First-principles data

| Compound | Space group | System | Method | Remark | Result |
|---|---|---|---|---|---|
| Mo2Ir3Co3 | No. 6 | +1.5% uniaxial deformation along [100], cell otherwise fixed | DFT (r2SCAN) | - | nearest-neighbor distance averaged over all atoms 2.598 Å; shortest Ir nearest-neighbour distance 2.587 Å; maximum first-shell Ir–neighbour separation r_max 2.815 Å |
| benzene I (C6H6) | - | +2.25% biaxial (010) strain at constant perpendicular cell length | r2SCAN+D3(BJ) | - | nearest-neighbor distance averaged over all atoms 1.084 Å; shortest H nearest-neighbour distance 1.083 Å; maximum first-shell H–neighbour separation r_max 1.084 Å |
| CsHfBr3 | No. 194 | with the lattice vectors of CsHfI3 | DFT (r2SCAN) | - | nearest-neighbor distance averaged over all atoms 3.048 Å; mean Br-site bond distance (CN = 2) 2.797 Å |
| Sc3Sn3Si2 | P-62m | +5.4% shear strain between [1-100] and [11-20] | DFT (r2SCAN) | - | nearest-neighbor distance averaged over all atoms 2.756 Å; shortest Sc nearest-neighbour distance 2.842 Å; maximum first-shell Sc–neighbour separation r_max 3.231 Å |
| Cu2GaFeO4 | No. 187 | +1.5% shear, axes [1-100] and [0001] | hybrid DFT (HSE06) | - | nearest-neighbor distance averaged over all atoms 1.886 Å; shortest Fe nearest-neighbour distance 2.021 Å; maximum first-shell Fe–neighbour separation r_max 2.024 Å |
| Rh5TlAl4 | No. 123 | +2.4% shear, axes [100] and [001] | DFT (r2SCAN) | - | nearest-neighbor distance averaged over all atoms 2.578 Å; shortest Tl nearest-neighbour distance 2.873 Å; maximum first-shell Tl–neighbour separation r_max 3.030 Å |
| beta-O | R-3m | at 1 GPa | HSE06+D3 | - | nearest-neighbor distance averaged over all atoms 1.209 Å; shortest O nearest-neighbour distance 1.209 Å; maximum first-shell O–neighbour separation r_max 1.209 Å |
| Hf3TaTi4 | No. 123 | with the lattice vectors of Hf3TaMn4 | DFT (PBEsol) | - | nearest-neighbor distance averaged over all atoms 2.662 Å; average distance from the Ti site to its first coordination shell 2.789 Å |
| Cd2TaN3 | No. 12 | +2.4% uniaxial deformation along [100], cell otherwise fixed | hybrid DFT (HSE06) | - | nearest-neighbor distance averaged over all atoms 2.180 Å; shortest N nearest-neighbour distance 2.073 Å; maximum first-shell N–neighbour separation r_max 2.496 Å |
| Cd2Pb | No. 225 | with the lattice vectors of Mg2Pb | DFT (r2SCAN) | - | nearest-neighbor distance averaged over all atoms 2.955 Å; mean Cd-site bond distance (CN = 4) 2.955 Å |
| LiAgHgSiS4 | No. 7 | with the lattice vectors of LiAgHgSiSe4 | DFT (PBEsol) | - | nearest-neighbor distance averaged over all atoms 2.333 Å; mean S-site bond distance (CN = 4) 2.529 Å |
| CrRh12Zn3 | No. 123 | with the lattice vectors of CrPt12Zn3 | DFT (PBEsol) | - | nearest-neighbor distance averaged over all atoms 2.713 Å; mean Rh-site bond distance (CN = 12) 2.736 Å |
| CrCo7 | P4/mmm | +3% biaxial strain in the (001) plane, other dimensions held | DFT (PBEsol) | doubtful | nearest-neighbor distance averaged over all atoms 2.480 Å; shortest Co nearest-neighbour distance 2.480 Å; maximum first-shell Co–neighbour separation r_max 2.524 Å |
| FeC4O4 | No. 72 | with the lattice vectors of RuC4O4 | r2SCAN+rVV10 | - | nearest-neighbor distance averaged over all atoms 1.223 Å; mean Fe-site bond distance (CN = 4) 1.797 Å |
| CsPbSiO3F | No. 187 | with the lattice vectors of CsPbCO3F | hybrid DFT (HSE06) | - | nearest-neighbor distance averaged over all atoms 2.023 Å; mean Si-site bond distance (CN = 3) 1.550 Å |
| Cu7Pb | No. 139 | with the lattice vectors of Fe7Pb | DFT (PBEsol) | - | nearest-neighbor distance averaged over all atoms 2.464 Å; average distance from the Cu site to its first coordination shell 2.622 Å |
| Ti5Pt | No. 65 | +3% uniaxial deformation along [010], cell otherwise fixed | DFT (r2SCAN) | - | nearest-neighbor distance averaged over all atoms 2.742 Å; shortest Ti nearest-neighbour distance 2.729 Å; maximum first-shell Ti–neighbour separation r_max 3.453 Å |
| V6ON5 | No. 139 | with the lattice vectors of Nb6ON5 | DFT (r2SCAN) | - | nearest-neighbor distance averaged over all atoms 2.098 Å; mean V-site bond distance (CN = 4) 2.120 Å |
| Cs2CuBrCl6 | No. 139 | +1.5% shear, axes [001] and [100] | hybrid DFT (HSE06) | - | nearest-neighbor distance averaged over all atoms 2.565 Å; shortest Cs nearest-neighbour distance 3.843 Å; maximum first-shell Cs–neighbour separation r_max 3.944 Å |
| 2H β-GaSe | - | +2% uniaxial deformation along [11-20], cell otherwise fixed | HSE06+D3 | - | nearest-neighbor distance averaged over all atoms 2.456 Å; shortest Se nearest-neighbour distance 2.461 Å; maximum first-shell Se–neighbour separation r_max 2.474 Å |
| GePt2S4Se2 | No. 156 | with the lattice vectors of SnPt2S4Se2 | r2SCAN+rVV10 | - | nearest-neighbor distance averaged over all atoms 2.459 Å; mean Ge-site bond distance (CN = 6) 2.531 Å |
| LaCuSTe | No. 166 | with the lattice vectors of YCuSTe | DFT (PBEsol) | - | nearest-neighbor distance averaged over all atoms 2.627 Å; mean La-site bond distance (CN = 4) 2.735 Å |
| monoclinic InNbO4 | - | +2% biaxial (001) strain at constant perpendicular cell length | hybrid DFT (HSE06) | - | nearest-neighbor distance averaged over all atoms 1.960 Å; shortest O nearest-neighbour distance 1.886 Å; maximum first-shell O–neighbour separation r_max 2.173 Å |
| FeNi2Ag | No. 123 | with the lattice vectors of FePd2Ag | DFT (PBEsol) | - | nearest-neighbor distance averaged over all atoms 2.571 Å; mean Ni-site bond distance (CN = 12) 2.736 Å |
| C10H10Br4N2Pt | C2/m | on the lattice of C10H10Cl4N2Pt | rVV10 | - | nearest-neighbor distance averaged over all atoms 1.354 Å; mean Br-site bond distance (CN = 5) 2.616 Å |
| K2NiH4 | No. 139 | +1.5% shear, axes [001] and [100] | hybrid DFT (HSE06) | - | nearest-neighbor distance averaged over all atoms 1.890 Å; shortest Ni nearest-neighbour distance 1.534 Å; maximum first-shell Ni–neighbour separation r_max 1.534 Å |
| Sr3PbS4 | P4/mmm | on the lattice of Sr3CaS4 | DFT (PBEsol) | - | nearest-neighbor distance averaged over all atoms 2.939 Å; mean Pb-site bond distance (CN = 6) 2.952 Å |
| Cd2Pb2Se3Te | P3m1 | on the lattice of Cd2Hg2Se3Te | DFT (r2SCAN) | - | nearest-neighbor distance averaged over all atoms 2.677 Å; mean Pb-site bond distance (CN = 4) 2.824 Å |
| Ga7AlAs2Sb6 | No. 160 | with the lattice vectors of Ga7AlP2Sb6 | DFT (r2SCAN) | - | nearest-neighbor distance averaged over all atoms 2.563 Å; mean As-site bond distance (CN = 4) 2.520 Å |
| Ga2S2Te | No. 109 | +1% uniaxial deformation along [100], cell otherwise fixed | hybrid DFT (HSE06) | - | nearest-neighbor distance averaged over all atoms 2.352 Å; shortest Ga nearest-neighbour distance 2.299 Å; maximum first-shell Ga–neighbour separation r_max 2.566 Å |
| Sc2Co3Ir3B4 | No. 191 | +2.25% shear, axes [1-100] and [0001] | DFT (r2SCAN) | - | nearest-neighbor distance averaged over all atoms 2.198 Å; shortest B nearest-neighbour distance 2.005 Å; maximum first-shell B–neighbour separation r_max 2.212 Å |
| Re3FePdNi3 | No. 99 | with the lattice vectors of Co3FePdNi3 | DFT (PBEsol) | - | nearest-neighbor distance averaged over all atoms 2.462 Å; mean Re-site bond distance (CN = 12) 2.523 Å |